First-principles data

| Crystal | Symmetry | Case | Method | Remark | Average volume per atom [Å3/atom] |
|---|---|---|---|---|---|
| MoSSe | P-6m2 | -1.5% biaxial strain in the (0001) plane | GFN1-xTB (tight binding) | doubtful: it relaxed to a cell whose proportions differ from the given one's by over 8% | 18.5 |